Simulation summary

## amorphous In-Zn-O with In:Zn = 1:5, O atom (bonded to 1 In and 3 Zn at 1.93 to 2.23 Å), defect-free, melt-quenched sample 5
r2SCAN with semicore states results
remark: such values missed their lab check; a learned potential made the glass
¹⁷O quadrupolar coupling constant C_Q: 1.85 MHz

## amorphous In-Ga oxide (In:Ga = 1:2), O atom (bonded to 1 In and 2 Ga at 1.91 to 2.15 Å), defect-free, quenched sample 5
r2SCAN with semicore states results
remark: such values missed their lab check; a learned potential made the glass
¹⁷O quadrupolar coupling constant C_Q: 3.40 MHz

## amorphous In-Ga-Zn-O (In:Ga:Zn = 2:3:1), O atom (bonded to 1 In and 2 Ga; 3.44 Å from the defect) at an O vacancy (charge +2; the missing O was bonded to 1 In and 2 Ga; nearest metals Ga at 2.3 Å, Ga at 2.4 Å, In at 2.6 Å, Zn at 2.8 Å and Ga at 3.1 Å)
LAK on r2SCAN geometries results
remark: such values missed their lab check; a learned potential made the glass; includes a lasting rearrangement of the glass
¹⁷O quadrupolar coupling constant C_Q: 5.30 MHz

## amorphous Ga-Zn oxide (Ga:Zn = 1:5), O atom (bonded to 4 Zn at 1.93 to 2.09 Å), defect-free, quenched sample 7
LAK on r2SCAN geometries results
remark: such values missed their lab check; a learned potential made the glass
¹⁷O quadrupolar coupling constant C_Q: 2.28 MHz

## amorphous Ga-Zn-O with Ga:Zn = 1:1, O atom (bonded to 2 Ga and 1 Zn; 3.69 Å from the defect) at an O vacancy (charge +2; the missing O was bonded to 2 Ga and 1 Zn; nearest metals Ga at 2.0 Å, Ga at 2.1 Å, Zn at 2.5 Å, Ga at 3.3 Å and Ga at 3.4 Å)
HSE06 on r2SCAN geometries results
remark: such values missed their lab check; a learned potential made the glass
¹⁷O quadrupolar coupling constant C_Q: 5.08 MHz

## amorphous In-Ga-Zn-O (In:Ga:Zn = 3:2:1), O atom (bonded to 2 Ga and 1 Zn; 2.52 Å from the defect) at an O vacancy (charge +2; the missing O was bonded to 1 Ga and 3 Zn; nearest metals Zn at 2.4 Å, Zn at 2.5 Å, Zn at 2.6 Å, Ga at 2.7 Å and In at 3.1 Å)
LAK on r2SCAN geometries results
remark: such values missed their lab check; a learned potential made the glass
¹⁷O quadrupolar coupling constant C_Q: 4.87 MHz

## amorphous In-Ga-O with In:Ga = 2:1, O atom (bonded to 3 In and 1 Ga; 3.57 Å from the defect) at two interstitial H from a split H2 (charge 0; as one H on metal and a hydroxyl; the metals nearest to either H are In at 1.7 Å, Ga at 2.5 Å, In at 2.7 Å, In at 2.8 Å and In at 3.0 Å)
HSE06 on r2SCAN geometries results
remark: such values missed their lab check; a learned potential made the glass
¹⁷O quadrupolar coupling constant C_Q: -3.60 MHz

## amorphous Ga-Zn-O with Ga:Zn = 2:1, O atom (neighbours Ga at 1.89 Å (which has 4 O), Zn at 1.91 Å (3 O), Ga at 2.03 Å (3 O); 2.69 Å from the defect) at an O vacancy (charge 0; the missing O was bonded to 2 Ga and 1 Zn; nearest metals Ga at 1.5 Å, Ga at 1.7 Å, Zn at 2.6 Å, Zn at 3.2 Å and Ga at 3.6 Å)
LAK on r2SCAN geometries results
remark: such values missed their lab check; a learned potential made the glass
¹⁷O quadrupolar coupling constant C_Q: 6.44 MHz
EFG tensor asymmetry: 0.80

## amorphous In-Ga-Zn-O (In:Ga:Zn = 10:1:1), O atom (bonded to 4 In; 3.08 Å from the defect) at interstitial H (charge -1; as H on metal; nearest metals In at 1.8 Å, In at 2.6 Å, In at 2.9 Å, In at 3.0 Å and In at 3.1 Å)
HSE06 on r2SCAN geometries results
remark: such values missed their lab check; a learned potential made the glass; the structure isn't a minimum in HSE06; usually not the lowest form at this charge
¹⁷O quadrupolar coupling constant C_Q: -2.84 MHz

## amorphous Ga-Zn oxide (Ga:Zn = 5:1), O atom (bonded to 3 Ga; 3.92 Å from the defect) at an O vacancy (charge +2; the missing O was bonded to 3 Ga; nearest metals Ga at 2.3 Å, Ga at 2.3 Å, Ga at 2.9 Å, Ga at 3.0 Å and Zn at 3.3 Å)
LAK on r2SCAN geometries results
remark: such values missed their lab check; a learned potential made the glass; includes a lasting rearrangement of the glass
¹⁷O quadrupolar coupling constant C_Q: 5.48 MHz

## amorphous In2O3, O atom (bonded to 4 In at 2.09 to 2.38 Å), defect-free, quenched sample 6
LAK on r2SCAN geometries results
remark: such values missed their lab check; a learned potential made the glass
¹⁷O quadrupolar coupling constant C_Q: 2.55 MHz

## amorphous In-Ga-Zn oxide (In:Ga:Zn = 5:1:6), O atom (bonded to 3 In and 1 Zn; 3.95 Å from the defect) at interstitial H (charge -1; as a hydroxyl; nearest metals Zn at 2.3 Å, In at 2.5 Å, Ga at 2.8 Å, In at 3.0 Å and Zn at 3.2 Å)
HSE06 on r2SCAN geometries results
remark: such values missed their lab check; a learned potential made the glass; it may ionize in a larger cell; metals trap two of the electrons, and in HSE06 such forms are almost never as stable as charge +1; includes a lasting rearrangement of the glass
¹⁷O quadrupolar coupling constant C_Q: -1.80 MHz

## amorphous In-Zn-O with In:Zn = 5:1, O atom (bonded to 2 In and 2 Zn; 3.64 Å from the defect) at interstitial H (charge +1; as a hydroxyl; nearest metals Zn at 2.5 Å, In at 2.6 Å, In at 2.6 Å, In at 3.0 Å and Zn at 3.2 Å)
DFT (r2SCAN) results
remark: such values missed their lab check; a learned potential made the glass; the sign means little, as η is near 1
¹⁷O quadrupolar coupling constant C_Q: 1.68 MHz
EFG tensor asymmetry: 0.90

## amorphous Ga-Zn-O with Ga:Zn = 1:2, O atom (bonded to 1 Ga and 2 Zn; 3.65 Å from the defect) at interstitial H (charge -1; as H on metal; nearest metals Zn at 1.7 Å, Ga at 1.8 Å, Ga at 2.7 Å, Zn at 2.8 Å and Zn at 3.0 Å)
DFT (r2SCAN) results
remark: such values missed their lab check; a learned potential made the glass; usually not the lowest form at this charge; includes a lasting rearrangement of the glass
¹⁷O quadrupolar coupling constant C_Q: 5.10 MHz
EFG tensor asymmetry: 0.81

## amorphous In-Zn oxide (In:Zn = 2:1), O atom (bonded to 2 In and 2 Zn; 2.90 Å from the defect) at interstitial H (charge +1; as a hydroxyl; nearest metals In at 2.7 Å, In at 2.8 Å, Zn at 2.8 Å, In at 2.9 Å and In at 3.1 Å)
HSE06 on r2SCAN geometries results
remark: such values missed their lab check; a learned potential made the glass
¹⁷O quadrupolar coupling constant C_Q: 2.41 MHz

## amorphous In-Zn-O with In:Zn = 1:3, O atom (bonded to 2 In and 2 Zn; 2.91 Å from the defect) at an O vacancy holding one H (charge -1; as H on metal; the missing O was bonded to 3 In and 1 Zn; nearest metals Zn at 1.8 Å, In at 1.9 Å, Zn at 2.0 Å, In at 2.8 Å and In at 3.7 Å)
HSE06 on r2SCAN geometries results
remark: such values missed their lab check; a learned potential made the glass; it may ionize in a larger cell; metals trap two of the electrons, and in HSE06 such forms are almost never as stable as charge +1; includes a lasting rearrangement of the glass; the sign means little, as η is near 1
¹⁷O quadrupolar coupling constant C_Q: 2.57 MHz